Simulation summary

Q: What does RPBE give for nitrogen at the coincidence-lattice interface of copper (111) with the titanium-terminated (111) face of TiN (0.66 nm² of interface per solute atom, surface cell ratio 4:3, relative rotation 30°, residual TiN strain -2.4% / -2.4%) (remark: the same calculation in r2SCAN missed its lab check; an idealized interface, with no sites tried inside the TiN; the conductor would break within itself first)?
A: The Rice-Wang change in the work of separation per solute atom (negative if embrittling) (solute on the Cu fracture surface) is 2.21 eV.

Q: What does RPBE//rev-vdW-DF2 give for the reaction Ti(Cp)* → Ti(cyclo[CCHCHCHCH])* + H* on Si-terminated C49-TiSi2(021) (axes a < c < b)?
A: The activation barrier from the adsorbed reactant is 2.28 eV.